crystal, method, remark, thermochemical threshold at 0 K [eV]
gas-phase dissociative ionization e⁻ + SiMe(OMe)3 → SiMe(OMe)2 + OCH3⁺ (rearranged) + 2 e⁻, r2SCAN-D4//ωB97X-D3(BJ), not checked against measurements, 12.34